Calculated properties

formula & space group & functional & bulk modulus B$_0$ [GPa] \\
\hline
Ba$_5$B$_3$O$_9$Cl & No. 20 & r2SCAN & 68 \\